{"formula": "glassy InGaZnO₄", "case": "O atom (bonded to 2 Ga and 1 Zn; 3.77 Å from the defect) at interstitial H (charge +1; as a hydroxyl; nearest metals In at 2.6 Å, In at 2.7 Å, Ga at 3.0 Å, Ga at 3.0 Å and Zn at 3.4 Å)", "xc": "HSE06 on r2SCAN geometries", "remark": "such values missed their lab check; a learned potential made the glass", "quadrupole coupling C_Q of ¹⁷O [MHz]": 4.59}